compound; symmetry; case; method; remark; result
K2NiF4-type C2S; -; Se-for-O substitution (next to 2 Si), 5% Se; HSE06; -; "calculated widest gap near the Fermi level 5.242 eV; calculated gap between filled and empty levels 5.242 eV"
Sc2SiS; R-3m; (11-20) surface, 5.5 Å film; LDA; -; calculated band gap 0.00 eV
CaTlTeI; -; S-for-I substitution in a sheet, 1 in 9; HSE06; doubtful; ionization energy 6.39 eV
Cr2RhN (11-20) surface; R3m, No. 160; 4.0 Å film; HSE06; doubtful: it includes the strain energy of another functional's geometry; surface energy 2.35 J/m2
Mo4BSi (101) surface; P4/mcc, No. 124; 7.4 Å film; HSE06; -; density of states within about 0.2 eV of the Fermi level 0.402 states/eV per atom
ordered MgS0.2Se0.8; Imm2, No. 44; -; PET-MAD-S 1.6 (machine-learned potential); -; volume 25.6 Å³/atom
CrIr; P-6m2; (11-20) surface, 9.3 Å film; r2SCAN+rVV10; doubtful: the cells may be in different spin or electronic states, so their differences needn't come from the stated change; work function 4.79 eV
Na4AgCl5; C2/m, No. 12; -; PBEsol; -; "calculated widest gap near the Fermi level 2.861 eV; calculated gap between filled and empty levels 2.861 eV"
Pb4Cd3SeTe6; P-1, No. 2; -; r²SCAN; -; "lattice constant a 4.464 Å; lattice constant b 7.691 Å; lattice constant c 13.29 Å"
gamma-nickel(II) orthosilicate; -; Na-for-Ni substitution, 1 in 16; BEEF-vdW; -; "net spin moment of the cell 29.07 μB; largest spin moment on one atom 1.553 μB"
Pt2Pd3; I4/mmm; Au substituting for Pd (next to 8 Pd and 4 Pt), 1 in 15; r²SCAN; -; substitution energy -0.02 eV
TaSi2; P3212; Na substituting for Ta, 1 in 9; PBEsol; -; substitution energy 3.91 eV
NiAs-type magnesium telluride; -; Ca-for-Mg substitution, 1 in 24; SCAN+rVV10; doubtful: it includes the strain energy of another functional's geometry; substitution energy -1.54 eV
URuSn; P31m, No. 157; In-for-Sn substitution, 1 in 9; LDA (VWN); -; "density of states within about 0.4 eV of the Fermi level 1.980 states/eV per atom; spin polarisation near the Fermi level 55.56 %; net spin moment of the cell 11.31 μB; largest spin moment on one atom 1.331 μB"
Mg3Au2Zn2; Cmmm, No. 65; -; PBEsol; -; lowest optical phonon at the zone centre (negative if imaginary) 47.25 cm⁻¹
Bi3AsSe3; P2_1/m, No. 11; Cl-for-Se substitution (site 1 of 3), 1 in 12; r²SCAN; doubtful: the cells may differ in a second way, such as a distortion that only some of them made, so their differences needn't come from the stated change; substitution energy -0.71 eV
Cu3AsS4; I-42m; Ni substituting for Cu (site 1 of 2), 1 in 15; MACE-MPA-0 (machine-learned potential); -; substitution energy 0.15 eV
NiI3; R-3, No. 148; atomically thin sheet, 2 layers; rVV10; -; calculated band gap 0.00 eV
CuZnAs; Cmc2_1, No. 36; Si-for-As substitution, 1 in 8; PBEsol; -; substitution energy 0.14 eV
HfTa2Ge2; P4/mbm; -; r²SCAN; -; "lattice constant a 6.953 Å; lattice constant c 3.533 Å; density 13.33 g/cm³; mean distance to the nearest neighbour 2.641 Å; shortest distance between two atoms 2.586 Å"
SrCa2Te3; Immm; (010) surface, 6.4 Å film; HSE03; -; ionization energy 5.14 eV
RuNi4; Immm, No. 71; -; r²SCAN; -; density of states within about 0.2 eV of the Fermi level 1.460 states/eV per atom
W5Ag2 (100) surface; C2/m, No. 12; 9.2 Å film; r²SCAN; -; "mean distance to the nearest neighbour 2.681 Å; distance between the film's outermost nuclei 8.047 Å; shortest distance between two atoms 2.644 Å"
CuHg2AlSe4; I-4; -; MACE-MPA-0 (machine-learned potential); -; "shear modulus (Hill average) 17.35 GPa; Young's modulus (Hill average) 46.52 GPa; elastic constant C11 64.14 GPa; elastic constant C12 43.20 GPa; elastic constant C13 42.21 GPa; elastic constant C33 55.36 GPa"
La4BiP2Te; P2/m, No. 10; -; HSE12s; -; density of states within about 0.4 eV of the Fermi level 0.284 states/eV per atom
ordered Cd0.75Zn0.25O; Cmmm, No. 65; neutral Cd-site vacancy (site 2 of 2), 32-atom cell; LDA; -; calculated gap between filled and empty levels 0.000 eV
CoPd6Sb; P4/mmm; -; r²SCAN; -; volume 15.2 Å³/atom
Sn3PtS8; R-3m, No. 166; atomically thin sheet, 2 layers; rev-vdW-DF2; -; electron affinity 5.34 eV
AuAsTe (010) surface; Cm, No. 8; 4.0 Å film; LDA; -; work function 4.14 eV
ScNi5Al4; P4/mmm, No. 123; -; PET-OMat-S (machine-learned potential); -; volume 12.8 Å³/atom
Ba3IrO6; C2/m, No. 12; -; LDA; -; net magnetic moment 0.21 μB/atom
BaO8Cl2; Fddd; neutral H interstitial, 44-atom cell; r²SCAN; -; "net spin moment of the cell 1 μB; largest spin moment on one atom 0.247 μB"